DFT-r2SCAN gives a (001) film of Pd4Ni (about 9 Å thick ({100} on the underlying cubic axes), with Pt for the outermost Pd) a magnetic moment per atom of 0.46 Bohr magnetons per atom.

HSE12 gives Au1 Ni1 Pd2(110) in P4/mmm, tetragonal (3.9 Å thick film) (remark: doubtful: the cells may be in different spin or electronic states, so their differences needn't come from the stated change) a magnetic moment per atom of 0.45 Bohr magnetons per atom.

BEEF-vdW predicts that the (10-10) surface of GdPdIn in P-62m (6.6 Å film) has a magnetic moment per atom of 2.42 Bohr magnetons per atom.

MGGAC gives lukechangite Na₃Ce₂C₄O₁₂F a magnetic moment per atom of 0.09 Bohr magnetons per atom.

r2SCAN+rVV10 gives Co6 Ru1(101̄1) in R3̄, rhombohedral (8.3 Å thick film) a magnetic moment per atom of 1.86 Bohr magnetons per atom.

DFT-r2SCAN gives Al6 Cu3 Mn1(112̄0) in P3m1, trigonal (6.1 Å thick film) a magnetic moment per atom of 0.36 Bohr magnetons per atom.

DFT-PBEsol predicts that Co1 F4 Rb2 in I4/mmm, tetragonal has a magnetic moment per atom of 0.43 Bohr magnetons per atom.

DFT-r2SCAN gives the (110) surface of V2CrCo in P4/mmm (8.1 Å film) (remark: doubtful) a magnetic moment per atom of 0.35 Bohr magnetons per atom.

EV93 gives a slab cut parallel to the (112̄0) plane of Cr1 Li1 Se2 (thickness ≈ 7 Å, indexed as {110} in the underlying cubic cell, Cu substituted for the outermost Li) a magnetic moment per atom of 0.75 Bohr magnetons per atom.

MS-B86bl predicts that a (010) film of Cr2O3 (about 8 Å thick, with Al for the outermost Cr) has a magnetic moment per atom of 0.60 Bohr magnetons per atom.

DFT-HSE06 gives the (11-20) surface of BaMoF6 in R-3m (3.7 Å film) a magnetic moment per atom of 0.25 Bohr magnetons per atom.

DFT-r2SCAN predicts that TiZr2Ga2 in P4/mbm has a magnetic moment per atom of 0.44 Bohr magnetons per atom.

DFT-r2SCAN predicts that Co2 Ga3 Ni1(101̄0) in P3̄m1, trigonal (10.5 Å thick film) has a magnetic moment per atom of 0.34 Bohr magnetons per atom.

r2SCAN+rVV10 predicts that Ni3 Pt1(100) in I4/mmm, tetragonal (5.4 Å thick film) has a magnetic moment per atom of 0.74 Bohr magnetons per atom.

DFT-HSE06 gives a slab cut parallel to the (010) plane of Fe1 Li1 O6 Pb2 (~8 Å thick, indexed on the ordered crystal's axes, outermost Pb replaced by Hf) (remark: doubtful: the cells may be in different spin or electronic states, so their differences needn't come from the stated change) a magnetic moment per atom of 0.20 Bohr magnetons per atom.

DFT-PBEsol gives L10 CoNi(110) (8.6 Å thick film) a magnetic moment per atom of 1.24 Bohr magnetons per atom.

DFT-PBEsol gives Fe5SiGe2 in I4/mmm a magnetic moment per atom of 0.49 Bohr magnetons per atom.

DFT-PBEsol gives As2 Fe4 Y1 in P4₂/mnm, tetragonal a magnetic moment per atom of 0.35 Bohr magnetons per atom.

DFT-r2SCAN predicts that As2 Ba1 Ni1 V1(100) in I4̄m2, tetragonal (7.9 Å thick film) has a magnetic moment per atom of 0.21 Bohr magnetons per atom.

DFT-HSE06 predicts that chromium aluminium carbide(112̄0) in R3̄m, rhombohedral (4.2 Å thick film) has a magnetic moment per atom of 1.43 Bohr magnetons per atom.

AM05 gives Co3 Pd3 V4 in Pm, monoclinic a magnetic moment per atom of 0.01 Bohr magnetons per atom.

BEEF-vdW gives Co5 Ti1 in Cmmm, orthorhombic (remark: doubtful) a magnetic moment per atom of 0.96 Bohr magnetons per atom.

rVV10 gives a sheet of VSnS4 in C2/m (2 layers) a magnetic moment per atom of 0.12 Bohr magnetons per atom.

DFT-r2SCAN predicts that Fe3 Ge1 Pb2 in P6̄m2, hexagonal has a magnetic moment per atom of 1.18 Bohr magnetons per atom.